Crystal, Space group, Case, Method, Energy of the first inflection point in the oxygen K-edge XANES from r²SCAN+U [eV], Energy of the first peak in the r2SCAN+U O K-edge XANES [eV], O 1s X-ray absorption cross section at the lowest-energy peak from r²SCAN+U [Mb], Photon energy of the strongest O 1s X-ray absorption peak from r²SCAN+U [eV]
CuFNaO4S, "C2/c, #15", "element: O, hole: whole", "r²SCAN+U, with a whole hole", 536.3, 531.51, 0.141, 538.4
Cu3F2O6Se2, "C2/m, #12", "element: O, hole: whole", "r²SCAN+U, with a whole hole", 530.3, 532.16, 1.288, 532.2